{"formula": "orthorhombic BrC7F4N", "sg": "Pna21, no. 33", "case": "at 4 GPa", "xc": "LDA", "computed bandgap [eV]": 2.8}
{"formula": "monoclinic C5H5I3GaN", "sg": "P21/c, no. 14", "case": "in the C5H5Br3GaN lattice", "xc": "HSE06+D3(BJ)", "computed bandgap [eV]": 3.7}
{"formula": "rhombohedral silver zirconium chloride (Ag2ZrCl6)", "sg": "R-3, no. 148", "xc": "RS-DDH", "computed bandgap [eV]": 4.5}
{"formula": "Bi2WO6", "sg": "Aea2", "case": "-3% biaxial strain in the (001) plane", "xc": "r2SCANh", "computed bandgap [eV]": 3.2}